Computed values

crystal  symmetry  case  functional  remark  result
monoclinic Al3Ga2InAs4Sb2  Cm  uniaxial strain ∥ [100]: -3%  HISS  -  calculated lowest direct band-gap energy E_dir 1.118 eV; strain energy 7.733 meV per atom; uniaxial stress σ (positive in tension) -3.230 GPa
rhombohedral intermetallic InCu2Sn4  R-3m  -  PET-OMAD-S (machine-learned potential)  -  softest optical mode frequency at q = 0 (negative if unstable) 50.77 cm⁻¹
orthorhombic intermetallic Mg2Ir3Zn3  Amm2  -  vdW-DF2  doubtful: this method may have relaxed the cell to another structure than the given one  formation energy -0.36 eV/atom
LuSc3In2N6  P3m1  -  PET-OMat-S (machine-learned potential)  without LO-TO splitting  maximum zone-center phonon frequency (no LO-TO splitting) 610 cm⁻¹
cubic intermetallic Sr8RuPt3  Pm-3m  -  HISS  -  mean atomic volume 33.7 Å³ per atom
tetragonal intermetallic BaMg4Ga2Pb  P4/mmm  -  PET-OMAD-S (machine-learned potential)  -  Voigt–Reuss–Hill shear modulus 25.24 GPa; E_VRH 62.00 GPa; C11 67.39 GPa; C12 20.44 GPa; C13 25.54 GPa; C33 64.37 GPa
Ba3S2Te  P-3m1  -  PBEsol+D3(BJ)  -  Debye temperature (elastic) 228.7 K
InGa2Al2N5  Cm  -  evGW@r2SCAN  -  calculated bandgap 3.14 eV